Simulation summary

r2SCAN+rVV10 run on ScInS3 (P21/m, No. 11), two-dimensional crystal, 2 layers finished: EA = 4.58 eV
MGGAC run on Ca4In2Ga2PN3 (I4mm) (remark: doubtful) finished: electronic DOS in a window of about ±0.4 eV centered on the Fermi energy = 0.148 states/eV per atom
r2SCAN+rVV10 run on LaIr2Ga2 (P4/nmm, No. 129), (100) slab, 8.5 Å film (remark: doubtful: it includes the strain energy of another functional's geometry) finished: surface energy per unit area = 1.70 J/m^2
MACE-MPA-0 (machine-learned potential) run on WPtNi (I4mm, No. 107) finished: single-crystal elastic constant C44 = 116.4 GPa, Hill-averaged Poisson ratio = 0.333, longitudinal wave velocity of the polycrystalline aggregate = 4.607 km/s, isotropic aggregate V_S = 2.304 km/s, Debye temperature Θ_D from the average sound velocity = 318.6 K